Compound  Symmetry  Functional  Density of states within about 0.4 eV of the Fermi energy [states/eV per atom]
Ga8 Pt6 Si1  R-3, #148  PBEsol+SOC  0.214